First-principles data

N$_6$TiV$_2$W$_3$ in Imm2 / r2SCAN / mean nearest-neighbour (NN) distance of titanium for a coordination number of 6: 2.149 Å
ordered Hf$_{0.25}$Ti$_{0.25}$Zr$_{0.5}$O$_2$ in P$\bar{1}$ / PBE / mean nearest-neighbour (NN) distance of titanium for a coordination number of 6: 1.999 Å